Computed values

r²SCAN run on KSc3Se4 (R-3m) finished: net spin moment = 0.00 Bohr magnetons per atom
r²SCAN run on LaGeBO5 stillwellite (P31) finished: net spin moment = 0.00 Bohr magnetons per atom
r²SCAN run on F6 Hg1 Na2 (Pnnm) finished: net spin moment = 0.22 Bohr magnetons per atom
r2SCAN+rVV10 run on In1 Tc1 (P4/nmm) finished: net spin moment = 0.00 Bohr magnetons per atom
r2SCAN+rVV10 run on CuCd2AlS4 (I-4) finished: net spin moment = 0.00 Bohr magnetons per atom
r²SCAN run on Re1 Ru3 (P63/mmc) finished: net spin moment = 0.00 Bohr magnetons per atom
r2SCANh run on Ba1 Cl4 Zn1 (Pnna) finished: net spin moment = 0.00 Bohr magnetons per atom
r²SCAN run on As2 Ba1 Mn2 (I4/mmm) finished: net spin moment = 0.00 Bohr magnetons per atom
HSE06 run on Y4C2F (Imma) finished: net spin moment = 0.00 Bohr magnetons per atom
HSE06 run on ordered MgSe0.8S0.2 (Immm) finished: net spin moment = 0.00 Bohr magnetons per atom
r2SCAN+rVV10 run on O3 Rb1 V1 (Pbcm) finished: net spin moment = 0.00 Bohr magnetons per atom
r2SCAN+rVV10 run on Ag4 Sb2 Sr1 (R-3m) finished: net spin moment = 0.00 Bohr magnetons per atom
rev-vdW-DF2 run on Al1 Ir1 Sr2 (R3m) finished: net spin moment = 0.00 Bohr magnetons per atom
r²SCAN run on Cr1 Mg1 O4 V1 (Imma) finished: net spin moment = 0.14 Bohr magnetons per atom
r²SCAN run on Au2 Ga2 In1 (P63/mmc) finished: net spin moment = 0.00 Bohr magnetons per atom
r2SCAN+rVV10 run on In1 V2 (I4/mmm) finished: net spin moment = 0.00 Bohr magnetons per atom
r²SCAN run on Al1 Au1 Cu4 (C2/m) finished: net spin moment = 0.00 Bohr magnetons per atom
r2SCAN+rVV10 run on Ca2 O7 Sb2 (Fd-3m) finished: net spin moment = 0.00 Bohr magnetons per atom
r²SCAN run on Ni1 Pd2 Sn4 (C2/m) finished: net spin moment = 0.00 Bohr magnetons per atom
r2SCAN+rVV10 run on ordered Rb0.5Na0.5TaO3 (Fm-3m) finished: net spin moment = 0.00 Bohr magnetons per atom
r2SCAN+rVV10 run on γ-SeO2 (Pmc21) finished: net spin moment = 0.00 Bohr magnetons per atom
r²SCAN run on Cu4 Pd8 Sr1 (I4/mmm) finished: net spin moment = 0.00 Bohr magnetons per atom
r2SCAN+U run on As1 Cu1 F1 O4 Sr1 (P212121) (remark: the magnetic order is undecided) finished: net spin moment = 0.00 Bohr magnetons per atom
r²SCAN run on Au1 Ga1 Zr1 (P-6m2) finished: net spin moment = 0.00 Bohr magnetons per atom